gaseous PtO(CH3)2 / ωB97M-V//ωB97X-D3(BJ) / multiplicity of the electronic ground state: 1
TiN (titanium nitride) (Fm-3m, no. 225), Au_i / r2SCAN (remark: not checked against measurements; it pushes an atom of N off its site) / solution energy of Au relative to bulk Au: 12.39 eV
a-InGaZnO (In:Ga:Zn = 1:3:2), O atom (neighbours Ga at 1.91 Å (which has 3 O), Ga at 2.00 Å (5 O), Zn at 2.05 Å (4 O), Zn at 2.17 Å (4 O); 3.16 Å from the defect) at an O vacancy (charge +1; the missing O was bonded to 1 In, 1 Ga and 2 Zn; nearest metals Ga at 1.6 Å, Zn at 1.9 Å, Zn at 2.3 Å, In at 2.7 Å and Ga at 3.5 Å) / LAK on r2SCAN geometries (remark: not checked against measurements; a learned potential made the glass; this form is never the stable one in HSE06) / oxygen-17 isotropic hyperfine coupling (HFC): -45.0 MHz / ¹⁷O hyperfine principal value (smallest in magnitude): -34.6 MHz / principal value of A(¹⁷O) with the second-largest magnitude: -34.8 MHz / largest-magnitude principal value of the ¹⁷O hyperfine tensor: -65.6 MHz
an isolated pair of neutral N and Os atoms, lowest electronic state found, classical scattering by the repulsive part of the potential, Os striking N at rest, by laboratory energy / scalar-relativistic r2SCAN (remark: not checked against measurements) / stopping cross section due to elastic nuclear collisions at 1458 eV: 485 eV Å² / stopping cross section due to elastic nuclear collisions at 4374 eV: 928 eV Å² / stopping cross section due to elastic nuclear collisions at 14581 eV: 1620 eV Å² / stopping cross section due to elastic nuclear collisions at 43743 eV: 2330 eV Å²
amorphous InGaZnO4 of low density (4.75 g/cm³), Zn atom (bonded to 4 O at 1.92 to 2.10 Å), defect-free, quenched sample 1 / LAK on r2SCAN geometries (remark: such values missed their lab check; a learned potential made the glass) / ⁶⁷Zn quadrupole coupling constant (C_Q): 23.3 MHz
alpha-alumina (R-3c, no. 167), Va_O, total spin moment of 0 μB in the +2 charge state and 1 μB in the +1 charge state / HISS (remark: such barriers missed their lab check, and real ones can be far lower) / Marcus activation energy for electron capture by the defect in charge state +2: 1.97 eV / classical hole-capture energy barrier from the crossing of the configuration-coordinate curves, initial charge +1: 1.04 eV / Marcus barrier for valence-band hole capture by the +1 charge state: 0.98 eV
Ta(NMe2)5 adsorbed on Mo(110), with half a layer of O in threefold hollows (2×1), adsorbed as the whole molecule, 0.89 per square nanometre / vdW-DF2 (remark: not checked against measurements; at best metastable, as a reacted form is lower in r2SCAN+rVV10) / adsorbate binding energy Eb (more negative = stronger binding): -1.06 eV
an isolated pair of neutral P and Se atoms, lowest electronic state found, spin-unrestricted / scalar-relativistic r2SCAN / ⟨S**2⟩ at r = 1.1 Å: 0.76 / ⟨S**2⟩ at r = 1.2 Å: 0.76 / ⟨S**2⟩ at r = 1.3 Å: 0.76 / ⟨S**2⟩ at r = 1.4 Å: 0.76 / ⟨S**2⟩ at r = 1.5 Å: 0.76 / ⟨S**2⟩ at r = 1.6 Å: 0.76
a-InGaZnO (In:Ga:Zn = 2:2:1), Ga atom (bonded to 4 O; 3.03 Å from the defect) at interstitial H (charge -1; as a hydroxyl; nearest metals In at 2.6 Å, In at 2.8 Å, In at 2.9 Å, Ga at 3.0 Å and In at 3.1 Å) / HSE06 on r2SCAN geometries (remark: such values missed their lab check; a learned potential made the glass; the structure isn't a minimum in HSE06; metals trap two of the electrons, and in HSE06 such forms are almost never as stable as charge +1; includes a lasting rearrangement of the glass) / ⁷¹Ga quadrupole coupling constant (C_Q): 12.6 MHz
an isolated pair of neutral Ge and Re atoms, lowest electronic state found, relative to the separate atoms / scalar-relativistic CCSD(T) (remark: not checked against measurements) / two-body interaction energy at 0.9 Å separation: 288.6 eV
gas-phase fragmentation [SeO(OH)2]⁺ → [SeO(OH)]⁺ + OH / ωB97M-V//ωB97X-D3(BJ) (remark: not checked against measurements) / ΔE_diss(0 K): 1.39 eV
SiMe3(NHSiMe3) adsorbed on bare InP(110), adsorbed as the whole molecule, 0.68 per square nanometre / r2SCAN+rVV10 / adsorbate net charge from Bader analysis: 0.05 e / adsorption-induced change in vacuum level, ΔE_vac: -0.87 eV
the gas-phase ion-pair formation e⁻ + SiMe2F → SiMeF⁺ + CH3⁻ + e⁻ / PBE0-D3(BJ)//ωB97X-D3(BJ) (remark: not checked against measurements) / thermodynamic threshold energy at 0 K: 11.21 eV
zinc blende indium antimonide (F-43m, no. 216), Cr_In, chemical potentials referenced to the elemental phases / rev-vdW-DF2 with HSE06 band edges (remark: an unsure finite-size correction; not checked against measurements) / formation energy for EF in the middle of the band gap: 1.59 eV / defect charge state q (EF at midgap): 0.00 e
amorphous gallium-zinc oxide (2:1 Ga:Zn), O atom (neighbours Zn at 1.88 Å (which has 4 O), Zn at 1.91 Å (4 O), Zn at 1.95 Å (5 O); 2.32 Å from the defect) at an O vacancy (charge 0; the missing O was bonded to 2 Ga and 2 Zn; nearest metals Ga at 1.4 Å, Ga at 1.6 Å, Zn at 2.1 Å, Zn at 2.6 Å and Ga at 3.4 Å) / r2SCAN (remark: not checked against measurements; a learned potential made the glass; with the core hole its sign may differ) / O 1s binding energy shift without final-state effects, relative to the O average in the defect-free film: -0.97 eV / O 1s binding energy shift without final-state effects, relative to the same atom in the absence of the defect: -0.34 eV
(100) facet of δ-Ni2Si (b < a < c setting), Ni-terminated, with adsorbed N(CH3)2, cell cross-section 1.05 nm^2 / rev-vdW-DF2 / surface work function at 3.8 adsorbates/nm²: 3.63 eV / mean net charge per adsorbate from Bader analysis, coverage 3.8 per nm²: -0.52 e / surface work function at 4.8 adsorbates/nm²: 3.70 eV / mean net charge per adsorbate from Bader analysis, coverage 4.8 per nm²: -0.45 e / surface work function at 5.7 adsorbates/nm²: 3.60 eV / mean net charge per adsorbate from Bader analysis, coverage 5.7 per nm²: -0.41 e
rutile TiO2 with 2 Sc for Ti and 1 O vacancy in 8 formula units, lowest arrangement found, (110) film at -2% biaxial strain, space group Imm2, the ideal rutile cell's axes a ≤ b / LDA (remark: the same calculation in PBEsol on the r2SCAN+rVV10 structure missed its lab check; for one orientation of the dopants) / a-axis high-frequency permittivity ε∞: 5.65 / b-axis optical permittivity: 5.65 / electronic (ion-clamped) permittivity along c: 6.33
interstitial H in amorphous In-Zn oxide (In:Zn = 1:1), 162-atom sample no. 4 / HSE06 (relaxed in HSE06) + transition-state theory with r2SCAN prefactors (remark: a learned potential made the glass; the activation energy is too high, to judge by measurements; corrected for the glass's own relaxation) / lg(D / cm² s⁻¹) at 100 °C for q = +1: -20.9 / lg(D / cm² s⁻¹) at 200 °C for q = +1: -16.9 / lg(D / cm² s⁻¹) at 300 °C for q = +1: -14.3 / lg(D / cm² s⁻¹) at 400 °C for q = +1: -12.4
gas-phase reaction Ni(CH2CHCH2)2 → Ni(CH2CHCH2) + CH2CHCH2 / a collision-limit estimate on CCSD(T)//PBE0-D3(BJ) with Lindemann falloff (remark: not checked against measurements; a large T1 diagnostic; the program warned about an electronic state) / log₁₀ kub (s⁻¹), upper bound at T = 300 °C and p(N2) = 100 Pa: -14.1
fcc Cu(110) with 8.3 O atoms per nm², deposited at random and annealed, mean of 2 samples, 108 Å² surface cell / r2SCAN (remark: not checked against measurements) / share of surface-reflected electrons that conserve k∥: 0.53 / probability of electron reflection into another band: 0.00
reaction Cu(acac)2* → Cu(CH3C(O)CHC(CH2)O)(acac)* + H* on Al-terminated θ-CuAl2(001) precovered with 15.9 Al per nm², 1.83 nm² cell, acac: acetylacetonate / harmonic transition-state theory on RPBE//rev-vdW-DF2 (remark: a bond is so stretched that an adsorbate may be little more than its pieces; an adsorbed state may be short-lived; it may split as it lands; may be too fast, as any rise to the separated fragments isn't counted) / decadic logarithm of the forward rate coefficient in s⁻¹ at 200 °C: -2.2 / decadic logarithm of the forward rate coefficient in s⁻¹ at 300 °C: 0.3 / decadic logarithm of the forward rate coefficient in s⁻¹ at 400 °C: 2.0
gas-phase dissociation Sn(CH2Ph)Cl3⁻ → SnCl3⁻ + CH2Ph / ωB97M-V//ωB97X-D3(BJ) (remark: not checked against measurements) / ΔE_diss(0 K): 0.24 eV
isolated slab with 7 metal-atom layers built from bulk P21/c Hf0.5Zr0.5O2 in the (-101) orientation, alternating Hf and Zr planes, bare surfaces / PBEsol on r2SCAN+rVV10 geometries (remark: not checked against measurements) / surface energy σ (mean of both faces): 1.40 J m⁻² / ΔE vs. bulk monoclinic (P21/c): 437.8 meV per cation / magnitude of the vacuum-level offset between the two faces: 0.02 eV
GeTe (germanium telluride) (R3m, no. 160), (11-20) slab, polar rhombohedral structure, 16.8 Å slab, with a stepped cut in a cell of 6.08 × 8.81 Å at 94°, for the Ge atom 0.27 Å below the outermost atom / r2SCAN / partial charge from Bader analysis: 0.39 e / minimum Ge-Te distance: 2.72 Å